DFT results

When Rh2Pd in I4/mmm is calculated with PET-MAD-S 1.6 (machine-learned potential), the volume per atom is 14.2 Å^3/atom. When a neutral Se-on-W antisite (site 2 of 2) in TaW2MoSe8 in Cm (24-atom cell) is calculated with r2SCAN+D3(BJ), the average DOS within approximately ±0.4 eV of the Fermi level is 0.204 states/eV per atom. When substitutional aluminum on the niobium site (Al_Nb) in NbIr in P4/mmm (6.25% Al) is calculated with r2SCAN, the average DOS within approximately ±0.4 eV of the Fermi level is 0.760 states/eV per atom. When the (0001) face of Ni3Sn-type Ni3In (8.3 Å film) is calculated with r2SCAN, the surface energy γ is 1.61 J/m2. We ran r2SCAN+D3(BJ) on a neutral aluminum-on-arsenic antisite (Al_As) (site 3 of 3) in InAl5As6 in P1 (36-atom cell, from the pure elements) (remark: doubtful: it includes the strain energy of another functional's geometry) and found that its formation energy is 3.93 eV. When Hg2MgBe2Se3Te2 in Cm is calculated with mTASK, the strong-absorption onset (α = 10 μm⁻¹) is 2.738 eV, the optical reflectivity at a wavelength of 589 nm is 22.18 %, the refractive index at 589 nm is 2.768, the extinction coefficient k at 589 nm is 0.173, the refractive index at 193 nm is 2.736 and the extinction coefficient k at 193 nm is 0.937. We ran r2SCAN on TiRh2Ni in P4/mmm and found that its average DOS within approximately ±0.4 eV of the Fermi level is 0.874 states/eV per atom. We ran r2SCAN on the (11-20) face of Mo2Ru5 in R-3m (4.0 Å film) and found that its average DOS within approximately ±0.2 eV of the Fermi level is 1.309 states/eV per atom. We ran EV93 on the (001) surface of NiTi2O5 in Cmcm (14.8 Å film) and found that its total magnetic moment per atom is 0.25 μB/atom. We ran r2SCAN on TiMnO4 in P2/c (remark: not the ground state) and found that its average electron effective mass is 1.02 m_e. When Ag substituting for Ga in rock-salt GaN in Fm-3m (1 in 16) is calculated with GAM (remark: doubtful: the moment doesn't fit the electron count, so bands are partly filled on this k-mesh), the total spin moment ms of the cell is 1.553 Bohr magnetons and the highest spin magnetic moment among all atomic sites is 0.252 Bohr magnetons. We ran HSE06 on silver hydrogen phosphate (Ag2HPO4) in P3112 (remark: doubtful: it includes the strain energy of another functional's geometry) and found that its enthalpy of formation is -1.31 eV atom⁻¹. We ran HSE06 on In5Ga3As4Sb4 in P1 and found that its theoretical energy separation between the highest filled and lowest empty states is 0.019 eV. We ran MS-PBEl on a neutral scandium-on-hafnium antisite (Sc_Hf) (next to 12 Al, 3 Hf and 1 Sc) in ScHf3Al8 in P3m1 (36-atom cell) and found that its average DOS within approximately ±0.4 eV of the Fermi level is 0.422 states/eV per atom. We ran PBEsol on the (110) face of WPd2Ag in P4/mmm (3.9 Å film) and found that its surface energy γ is 2.10 J/m2. We ran HISS on the (110) face of Ti5MoZn4 in P4/mmm (4.5 Å film) and found that its theoretical bandgap is 0.00 eV.